First-principles data

ScYBN3 in P3m1, trigonal
functional: r2SCAN meta-GGA
remark: doubtful: it includes the strain energy of another functional's geometry
heat of formation: -0.69 eV atom⁻¹

Sn2Ge3Si3 in P3m1
functional: DFT (PBEsol)
heat of formation: 0.10 eV atom⁻¹

Ge2SbAlTe5 in P3m1, trigonal
functional: PET-OMat-S (machine-learned potential)
remark: doubtful: it includes the strain energy of another functional's geometry
heat of formation: -0.17 eV atom⁻¹

Ge7C in Cm, monoclinic
functional: MACE-MPA-0 (machine-learned potential)
heat of formation: 0.28 eV atom⁻¹